First-principles data

Crystal, Space group, System, Method, Calculated smallest direct gap [eV], measured
InGaZnO4 (IGZO), R3m, -2% biaxial strain in the (0001) plane, DFT (PBE), 1.087, unstrained InGaZnO4 (R-3m): band gap = 3.5 eV (single crystal)